Simulation summary

- In2Ga5P6As in P1, neutral Ga vacancy (site 1 of 5), 42-atom cell: DFT-r2SCAN mean radial displacement of the defect's first coordination shell (positive outward) -0.126 Å, largest host-atom relaxation distance 0.183 Å
- ZrTi2SnSe8 in C2/m, neutral v_Se (next to 1 Sn, 1 Ti and 1 Zr), 36-atom supercell: r2SCAN+D3(BJ) mean radial displacement of the defect's first coordination shell (positive outward) 0.211 Å, largest host-atom relaxation distance 0.448 Å
- TiMoSe4 in Cm, neutral Se_Mo, 36-atom supercell: r2SCAN+D3(BJ) mean radial displacement of the defect's first coordination shell (positive outward) 0.054 Å, largest host-atom relaxation distance 0.416 Å
- lithium hydroxide in P4/nmm, neutral v_H, 24-atom supercell: HSE06+D3 mean radial displacement of the defect's first coordination shell (positive outward) 0.088 Å, largest host-atom relaxation distance 0.088 Å
- TiPt2Al in P4/mmm, neutral Ti vacancy, 32-atom cell: DFT-r2SCAN mean radial displacement of the defect's first coordination shell (positive outward) -0.037 Å, largest host-atom relaxation distance 0.143 Å
- SrNiSnGe2 in I4mm, neutral v_Sn, 25-atom supercell: DFT-r2SCAN mean radial displacement of the defect's first coordination shell (positive outward) -0.016 Å, largest host-atom relaxation distance 0.222 Å
- Ti2Ru3Sb2 in R3m, neutral v_Ru (site 2 of 3), 28-atom supercell: DFT-r2SCAN mean radial displacement of the defect's first coordination shell (positive outward) -0.044 Å, largest host-atom relaxation distance 0.129 Å
- Sr2NiTeO6 in I4/m, neutral v_Sr, 30-atom supercell: DFT-r2SCAN (remark: not the ground state) mean radial displacement of the defect's first coordination shell (positive outward) 0.071 Å, largest host-atom relaxation distance 0.176 Å
- ordered In0.5Ga0.5Se0.875Te0.125 in P1, neutral Te_In (site 4 of 4), 32-atom supercell: r2SCAN+D3(BJ) mean radial displacement of the defect's first coordination shell (positive outward) 0.201 Å, largest host-atom relaxation distance 0.902 Å
- Cu2ZrSSeTe in P-1, neutral Se_Cu (next to 1 Cu, 2 S, 2 Se and 2 Zr), 24-atom supercell: DFT-r2SCAN mean radial displacement of the defect's first coordination shell (positive outward) 0.178 Å, largest host-atom relaxation distance 0.790 Å
- Ge2TeS2 in Cc, neutral Te vacancy, 30-atom cell: DFT-HSE06 mean radial displacement of the defect's first coordination shell (positive outward) -0.407 Å, largest host-atom relaxation distance 1.526 Å
- Ti3Ta3Ge4 in C2, neutral v_Ti (site 1 of 2), 30-atom supercell: DFT-r2SCAN mean radial displacement of the defect's first coordination shell (positive outward) -0.144 Å, largest host-atom relaxation distance 0.247 Å
- Y3FeAl3Sn2 in P-62m, neutral Y_Al, 27-atom supercell: DFT-r2SCAN mean radial displacement of the defect's first coordination shell (positive outward) 0.084 Å, largest host-atom relaxation distance 0.115 Å
- Ba2GaAl4Si3 in P-4m2, neutral Ga-on-Si antisite (4-fold site), 40-atom cell: DFT-r2SCAN mean radial displacement of the defect's first coordination shell (positive outward) 0.037 Å, largest host-atom relaxation distance 0.047 Å
- CaNi4Sb2 in P4_2/mnm, neutral v_Ca, 28-atom supercell: DFT-r2SCAN mean radial displacement of the defect's first coordination shell (positive outward) -0.045 Å, largest host-atom relaxation distance 0.324 Å
- AgCu2Cl4 in P-42m, neutral v_Cu, 28-atom supercell: DFT-r2SCAN mean radial displacement of the defect's first coordination shell (positive outward) 0.326 Å, largest host-atom relaxation distance 0.377 Å
- Sn7Ge3Si4 in P1, neutral v_Si (site 1 of 4), 42-atom supercell: DFT-PBEsol (remark: doubtful: a label or description may not fit the structure that was computed) mean radial displacement of the defect's first coordination shell (positive outward) -0.456 Å
- In6GaP7 in P1, neutral v_In (site 3 of 3), 28-atom supercell: DFT-r2SCAN mean radial displacement of the defect's first coordination shell (positive outward) -0.201 Å, largest host-atom relaxation distance 0.247 Å
- YScAl2N4 in C2/m, neutral Y_Sc, 32-atom supercell: DFT-r2SCAN mean radial displacement of the defect's first coordination shell (positive outward) 0.082 Å, largest host-atom relaxation distance 0.118 Å
- La8Ge3Se5 in R-3m, neutral v_Ge, 32-atom supercell: DFT-r2SCAN mean radial displacement of the defect's first coordination shell (positive outward) 0.050 Å, largest host-atom relaxation distance 0.072 Å
- InGa3Al3Sb7 in Imm2, neutral Al_Ga (site 3 of 3), 28-atom supercell: DFT-r2SCAN mean radial displacement of the defect's first coordination shell (positive outward) 0.009 Å, largest host-atom relaxation distance 0.010 Å
- In2GaAl3As6 in P31m, neutral In_Al, 36-atom supercell: DFT-r2SCAN mean radial displacement of the defect's first coordination shell (positive outward) 0.138 Å, largest host-atom relaxation distance 0.141 Å
- Ag2Ga2Se3Po in C2, neutral v_Po, 32-atom supercell: DFT-HSE06 mean radial displacement of the defect's first coordination shell (positive outward) -0.096 Å, largest host-atom relaxation distance 0.840 Å
- Mg2Sc2Au3Zn in P-4m2, neutral v_Au (site 3 of 3), 32-atom supercell: DFT-r2SCAN mean radial displacement of the defect's first coordination shell (positive outward) -0.024 Å, largest host-atom relaxation distance 0.035 Å